DFT results

GaSbSe2Te, 2D form, biaxial in-plane strain ε = +1.5%
functional: PBE
lowest optical phonon frequency at Γ (imaginary shown as negative): -32.17 cm⁻¹

CoNi2Ge6 (space group P-3m1)
functional: SevenNet-0 (machine-learned potential)
incompressibility: 107 GPa